{"formula": "non-crystalline As2Se3", "case": "reaction Se-Se + H2O → Se-OH + H-Se of one molecule with one Se-Se bond, single bond picked as typical, 2.31 Å, attacked Se with Se/As neighbour counts 1/1, leaving Se with Se/As counts 1/1, angle 103° to the bond", "xc": "r2SCAN+rVV10", "remark": "a learned potential made the glass; other bonds change too", "zero-point energy (ZPE) contribution to the transition state energy, referenced to the isolated molecule and the empty glass [eV]": -0.08}